Calculated properties

## orthorhombic Ag5YS4 (Immm)
DFT (r2SCAN) results
band gap pressure coefficient: -1.5 meV/GPa
calculated band gap volume deformation potential: 0.10 eV
calculated V(∂Eg^dir/∂V): -2.52 eV
bulk modulus: 67.0 GPa

## monoclinic SrN2H4 (P21/c)
DFT (r2SCAN) results
band gap pressure coefficient: 60.2 meV/GPa
calculated band gap volume deformation potential: -1.54 eV
calculated V(∂Eg^dir/∂V): -2.15 eV
bulk modulus: 25.5 GPa

## RbK2LuV2O8 (P-3m1)
DFT (r2SCAN) results
band gap pressure coefficient: 6.3 meV/GPa
calculated band gap volume deformation potential: -0.33 eV
calculated V(∂Eg^dir/∂V): 0.18 eV
bulk modulus: 52.1 GPa

## orthorhombic InScSr2Te5 (Cmc21)
r²SCAN+rVV10 results
band gap pressure coefficient: -12.2 meV/GPa
calculated band gap volume deformation potential: 0.43 eV
calculated V(∂Eg^dir/∂V): -1.06 eV
bulk modulus: 35.6 GPa